Computed values

compound	space group	system	method	remark	result	experiment
HfSiC$_2$	#186	point defect Si$_\text{C}$ (q = 0) (next to 1 Hf and 3 Si), +0.8% biaxial strain in the (0001) plane of the ordered structure, 32-atom supercell, referenced to the pure elements	r2SCAN meta-GGA	-	formation enthalpy 0.9 eV	-
Cu2Bi2Al2S3Cl8	P63/m	sheet, 1 layer	vdW-DF-C09	-	conduction-band effective mass 0.60 m_0	-
Sb2Ge3O9	-	Al substituting for Ge in a sheet, 1 in 6	PBEsol+D3	-	calculated max. energy gap near E$_F$ 3.756 eV; calculated highest occupied to lowest unoccupied eigenvalue gap 0.229 eV	-
AuCu$_2$Sn	#63	-	PET-OMAD-S (machine-learned potential)	-	average volume per atom 16 Å³/atom	-
beta-Ge$_3$N$_4$	-	point defect Ge$_\text{i}$ (q = 0), simulation box of 42 atoms	r2SCAN meta-GGA	doubtful	total magnetic moment per cell 0.111 μB; largest single-site spin moment (m$_{max}$) 0.037 μB	-
WMoTe$_4$	#8	ultrathin sheet, 2 monolayers	PBE+D3(BJ)	-	avg. NN distance r$_{NN}$ 2.714 Å; height difference Δz between the highest and lowest atoms 10.50 Å; average layer spacing d$_{avg}$ 6.870 Å	-
MnFe2Ni3	P2/m	(001) surface, 18.2 Å film	DFT-LDA	doubtful: it includes the strain energy of another functional's geometry	specific surface energy 3.2 J m⁻²	-
HfTaSi$_2$	#166	point defect V$_\text{Ta}$ (q = 0), 28-atom supercell, referenced to the pure elements	PET-OMAD-S (machine-learned potential)	-	formation enthalpy 1.5 eV	-
rock-salt LuBi	Fm-3m	(001) surface, 6.1 Å film	optB86b-vdW	doubtful	density of states within about 0.2 eV of the Fermi energy 0.127 states/eV per atom	-
SnGeSb$_2$Te$_5$ (010)	#8	slab thickness = 9.3 Å	PET-OMat-S (machine-learned potential)	-	specific surface energy 0.1 J m⁻²	-
CdGeBr$_6$	-	ultrathin sheet	optB88-vdW	-	VBM depth below vacuum 7.0 eV	-
WSO$_6$	#148	-	DFT (PBE)	-	orientationally averaged effective hole mass (harmonic average) 2.804 m_0; polycrystalline shear modulus in the Voigt-Reuss-Hill approximation 140.4 GPa; isotropic Young's modulus in the Voigt–Reuss–Hill (VRH) scheme 306.3 GPa; highest Γ-point phonon frequency of the simulation cell 958.5 cm-1; ν (Hill average) 0.091; longitudinal wave velocity of the polycrystalline aggregate 7.038 km/s	-
magnetite (Fe$_3$O$_4$)	-	point defect Ni$_\text{Fe}$ (4-fold site), 1 in every 12 substituted	DFT (PBEsol)	-	cell length a 8.247 Å; ⟨d⟩ from the doped site to its 4 NNs 1.868 Å; volume change per atom -0.726 %	-
BaCd$_2$Sb$_2$	#164	point defect V$_\text{Sb}$ (q = 0), simulation box of 30 atoms	DFT (PBE)	-	average outward displacement of the defect's nearest neighbors -0.269 Å; maximum atomic displacement in the host lattice 0.681 Å	-
hexagonal CdS (11$\bar{2}$0)	-	slab thickness = 8.3 Å	DFT (PBE)	-	conduction band minimum below the vacuum level 4.2 eV	CdS (P63mc): electron affinity = 4.5 eV (approximate value)
LiBe$_2$PbGe	#129	point defect As$_\text{Ge}$, 1 in every 6 substituted	DFT (PBE)	-	cell length a 3.958 Å; c 10.99 Å; ⟨d⟩ from the doped site to its 4 NNs 2.370 Å; volume change per atom 0.896 %	-
Ga2PAs	Cm	neutral As vacancy (site 2 of 2), 32-atom cell, from the pure elements	SevenNet-l3i5 (machine-learned potential)	-	formation enthalpy 2.6 eV	-
Ti2WMoAl12	I4/mmm	neutral Ti vacancy, 32-atom cell, from the pure elements	revTPSS	doubtful: it includes the strain energy of another functional's geometry	formation enthalpy 3.0 eV	-
HfZr$_3$Se$_4$Te$_4$	-	ultrathin sheet	DFT (PBE)	doubtful: the cell and its end members may not have kept one structure	mixing energy relative to isostructural HfSeTe and ZrSeTe sheets -0.339 meV atom⁻¹	-
In3As2Sb	Imm2	(100) surface, 4.5 Å film	DFT (PBE)	-	specific surface energy 0.3 J m⁻²	-
TaNbN2	P-6	W substituting for Ta (3-fold site), 11.1% W	r2SCAN meta-GGA	-	density of states within about 0.4 eV of the Fermi energy 0.150 states/eV per atom	-
rutile CrO$_2$ (001)	-	slab thickness = 5.8 Å	DFT (PBEsol)	-	largest single-site spin moment (m$_{max}$) 2.616 μB	-
alpha-Fe (110)	-	slab thickness = 7.9 Å	RPBE	-	work function 4.7 eV	work function = 5.05 eV (bcc, single crystal, (110) face)
PNbO$_4$	#65	-	HSE06 hybrid DFT	-	calculated E$_{gap}$ 0.0 eV	-
InAl3O6	R3	N substituting for O (4-fold site), 16.7% N	DFT-LDA	-	total magnetic moment per cell 1 μB; largest single-site spin moment (m$_{max}$) 0.493 μB	-
α-cristobalite SiO2	P41212	-	revPBE+D3(BJ)	-	calculated E$_{gap}$ 5.7 eV	SiO2 (quartz, P3121): band gap = 9.0 eV (approximate)
ThRu$_2$Ge$_2$	#139	point defect V$_\text{Th}$ (q = 0), simulation box of 25 atoms	r2SCAN meta-GGA	-	average outward displacement of the defect's nearest neighbors 0.007 Å; maximum atomic displacement in the host lattice 0.066 Å	-
HfZrS$_4$	#12	ultrathin sheet, 2 monolayers	DFT-LDA	-	calculated direct gap E$_g$,dir 0.896 eV	-
ZrOSe	#129	point defect H$_\text{i}$ (q = 0), simulation box of 24 atoms	DFT (PBE)	-	calculated highest occupied to lowest unoccupied eigenvalue gap 0.000 eV	-
IrPtPd2Si4	Pm	-	PET-MAD-S 1.6 (machine-learned potential)	-	bulk modulus B 163 GPa	-
FeB-type TiSi	-	point defect Ti$_\text{Si}$ (q = 0), 32-atom simulation cell, Ti-rich chemical potentials	PET-OMat-S (machine-learned potential)	-	formation enthalpy 0.9 eV	-
MnCoS$_2$ (11$\bar{2}$0)	#166	slab thickness = 5.3 Å	MACE-MPA-0 (machine-learned potential)	-	specific surface energy 0.5 J m⁻²	-